Simulation summary

crystal & space group & case & theory & remark & substitution energy [eV] \\
\hline
beta-GaTe & - & $\mathrm{Sn_{Te}}$ center, site fraction 1/16 & r2SCAN+rVV10 & doubtful: it includes the strain energy of another functional's geometry & 2.1 \\
orthorhombic CdHg$_3$Se$_5$Zn & Imm2, orthorhombic & $\mathrm{Cl_{Se}}$ center (site 4 of 5), site fraction 1/15 & WC & doubtful: it includes the strain energy of another functional's geometry & 0.2 \\
Mn5Si3-type Si$_3$Y$_5$ & - & $\mathrm{Pt_{Si}}$ center, site fraction 1/12 & DFT-PBEsol & - & -0.1 \\
zinc-blende InP & F$\bar{4}$3m, cubic & $\mathrm{Hf_{In}}$ center, site fraction 1/16 & DFT-r2SCAN & - & 0.2 \\
tetragonal CdNaSb & P4/nmm, tetragonal & $\mathrm{Al_{Cd}}$ center, site fraction 1/8 & DFT-r2SCAN & doubtful & 0.6 \\
orthorhombic AuK$_2$Sb & Cmcm, orthorhombic & $\mathrm{Cd_{Au}}$ center, site fraction 1/8 & vdW-DF-C09 & doubtful: it includes the strain energy of another functional's geometry & 0.7 \\
orthorhombic Al$_3$FeSi$_2$ & Pbcn, orthorhombic & $\mathrm{Bi_{Si}}$ center, site fraction 1/8 & DFT (LDA) & - & 1.8 \\
hexagonal MgNiP & P6$_3$/mmc, hexagonal & $\mathrm{S_{P}}$ center, site fraction 1/8 & DFT-HSE06 & doubtful: it includes the strain energy of another functional's geometry & -0.6 \\
rhombohedral AlAs$_4$B$_3$ & R3m, rhombohedral & $\mathrm{Si_{As}}$ center (site 4 of 4), site fraction 1/16 & DFT-PBEsol & - & 0.0 \\
cubic GaMn$_2$Ta & Fm$\bar{3}$m, cubic & $\mathrm{Nb_{Ta}}$ center, site fraction 1/8 & DFT (LDA) & doubtful: it includes the strain energy of another functional's geometry & 0.4 \\
Ba4SeTe3 & Cmmm & P substituting for Se, 1 in 4 & DFT-r2SCAN & doubtful & 3.4 \\
orthorhombic ordered Ge$_{0.5}$Si$_{0.5}$O$_2$ & Pmmm, orthorhombic & $\mathrm{F_{O}}$ center (next to 3 Ge), site fraction 1/32 & DFT-r2SCAN & doubtful & 2.8 \\